Formula	System	Theory	Remark	Average phonon-defect scattering rate at 1.5 THz due to force-constant changes only [ns⁻¹]	Average phonon-defect scattering rate at 2 THz due to force-constant changes only [ns⁻¹]	Average phonon-defect scattering rate at 3 THz due to force-constant changes only [ns⁻¹]	Average phonon-defect scattering rate at 4 THz due to force-constant changes only [ns⁻¹]	Average phonon-defect scattering rate at 6 THz due to force-constant changes only [ns⁻¹]	Average phonon-defect scattering rate at 8 THz due to force-constant changes only [ns⁻¹]
corundum-type gallia	Mn-for-Ga substitution (MnGa), charge +1, 3 unpaired electrons, no free-carrier scattering, 1e20 defects/cm³	PBEsol (partly with r2SCAN force constants) + T-matrix and Boltzmann transport	the same calculation in r2SCAN missed its lab check on dopants that give free carriers; the defect's scattering is probably a little low; leaves out scattering by the defect's spin or reorientation	0.33	1.3	13	35	29	58